Within r2SCAN meta-GGA, Hf2FeC2 (I4/mmm) is found to have an average volume per atom of 12.9 Å³ per atom.